According to r2SCAN+rVV10, the reaction Si-H + H2O → Si-OH + H2 of one molecule with one Si-H bond in hydrogenated amorphous silicon carbonitride (SiCN:H) with 39% H (modelled as Si36N22C28H54) (at one 1.49 Å bond picked for a low transition state, with the attacked Si bonded to 1 H, 2 N and 1 C, and the leaving H to 1 Si) (remark: the glass is a bond-switching model) has a zero-point contribution to the precursor-state energy (referenced to the gas-phase molecule and pristine glass) of 0.04 eV and a change in zero-point energy on reaction, from the free gas and the empty glass to the reacted glass and the free by-product of -0.15 eV. At the binary-encounter-Bethe (BEB) theory on Hartree-Fock orbitals with an ωB97M-V threshold level, gaseous C2HF3 (name: trifluoroethylene) shows a maximum of the total ionization cross section σ_ion(E) for electron collisions of 6.21 Å². According to PBEsol + Boltzmann transport with a constant relaxation time, hexagonal CaRh6As4 (P-6m2) (r2SCAN lattice parameters and atomic positions) (remark: the same calculation in r2SCAN missed its lab check on Hall coefficients for a constant mean free path) has a low-field Hall coefficient R0 for H ∥ a at T = 295 K of -2.17 ×10⁻¹⁰ m³/C, an ordinary Hall coefficient R0 in the low-field limit (T = 295 K, H ∥ c, negative for electrons) of 0.892 ×10⁻¹⁰ m³/C and a directionally averaged low-field Hall coefficient R0 at T = 295 K of -1.15 ×10⁻¹⁰ m³/C. At the r2SCAN+rVV10 level, t-phase Hf0.5Zr0.5O2 (space group P42/nmc) with 9.38 cation% Al and 9.38 cation% P (unstressed, disorder represented by a single Hf13Zr13Al3P3O64 quasirandom cell) (remark: this method missed its lab check; the tetragonal cell is distorted, and is tetragonal only on average) shows an average clamped static dielectric constant of 24.7, a minimum principal value of the static relative permittivity tensor at fixed strain of 19.4, an intermediate principal component of the static permittivity tensor (clamped) of 25.5 and a highest principal component of the static clamped-strain permittivity of 29.1. According to transition-state theory on r2SCAN+rVV10 (no better than guessing on published processes), the initial uptake of (2,4-dimethylpentadienyl)(ethylcyclopentadienyl)ruthenium after the inhibitor pyridine (100 Pa; a layer with a one-molecule gap in each cell wherever it stays) on TiN(100) (bare) versus OH-terminated a-SiO2 at 4.1 per nm² (gas-phase precursor at a pressure of 10 Pa) (remark: this method missed its lab check on sticking probabilities; first steps on ideal surfaces, not a film's selectivity; one patch of a glass that a learned potential made; the limits are for a further step that takes 1 s or no time; the slab has a lower form; this approach missed its lab check on selectivity; uptake on SiO2 is rough; uptake on TiN(100) may be too low) has a log₁₀ of uptake rate on TiN(100) over SiO2 (lower limit, 150 °C) of -71.8 and an upper limit of log10 of the uptake rate on TiN(100) over that on SiO2 at 150 °C of -64.1. According to HSE06 on r2SCAN geometries, an O atom (bonded to 2 In and 1 Ga; 3.30 Å from the defect) at an O vacancy (charge 0; the missing O was bonded to 4 In; nearest metals In at 1.7 Å, In at 1.9 Å, In at 2.4 Å, In at 2.7 Å and In at 3.6 Å) in amorphous multicomponent oxide with In, Ga and Zn cations in a mole ratio of 2:1:1 (remark: such values missed their lab check; a learned potential made the glass) has a ¹⁷O NMR quadrupolar coupling parameter C_Q of 6.00 MHz. At the r2SCAN with half a core hole level, an O atom (neighbours Ga at 1.84 Å (which has 5 O), Ga at 1.87 Å (5 O), In at 2.08 Å (5 O)) in amorphous multicomponent oxide with In, Ga and Zn cations in a mole ratio of 1:2:1 (pristine structure from quench run 3, 1 eV line broadening, absolute energy scale set by the measured peak of ZnO) (remark: such values missed their lab check; a learned potential made the glass) shows a leading-edge position of the O K-edge XAS at σ_abs = 0.25 Mb of 532.42 eV, a normalized first moment of the O K-edge XAS spectrum over 528–548 eV of 539.37 eV, a position of the 1st of 4 absorption peaks at the O K edge of 534.7 eV, an absorption peak position E_peak at the O K edge (peak 2 of 4) of 538.1 eV, an energy of the 3rd of 4 peaks in the O K-edge XAS spectrum of 540.2 eV and an O K-edge XAS peak position (4th of 4 peaks) of 542.7 eV. At the RPBE//rev-vdW-DF2 level, splitting of chemisorbed N(CH3)2 into adsorbed CH3NCH2 and a hydrogen adatom on Si-terminated MoSi2(112) with the tetragonal structure (remark: not checked against measurements) shows a reaction energy with each species adsorbed separately of 0.48 eV. According to vdW-DF2, Si(nPr)Cl3 adsorbed on Co(0001), with a full layer of H in fcc hollows (undissociated, 1.19 molecules/nm²) (remark: not checked against measurements) has a binding energy to the surface (negative if bound) of -0.55 eV. At the DFT (r2SCAN) level, an O vacancy filled by one H in amorphous InGaZnO4 (one H–Ga bond (1.69 Å) and one H–In bond (2.23 Å), first O neighbour of H at 2.52 Å, defect in the +1 charge state) (remark: a learned potential made the glass; this method's wavenumbers just missed their lab check) shows a wavenumber of the stiffest harmonic H mode of 1406 cm-1 and a net Bader charge of H of -0.49 e. According to ωB97M-V//ωB97X-D3(BJ), the dissociation of gaseous ZrOCl2⁺ into ZrCl2 and O⁺ (remark: not checked against measurements) has a ΔE of dissociation at 0 K of 10.72 eV. According to DFT (r2SCAN), an O atom (bonded to 3 Ga; 3.98 Å from the defect) at interstitial H (charge +1; as a hydroxyl; nearest metals Ga at 2.3 Å, Ga at 2.4 Å, Zn at 2.4 Å, Ga at 2.7 Å and Ga at 2.8 Å) in a-GaZnO (Ga:Zn = 5:1) (remark: such values missed their lab check; a learned potential made the glass) has a ¹⁷O NMR quadrupolar coupling parameter C_Q of 5.61 MHz and a quadrupole asymmetry parameter η of 0.41.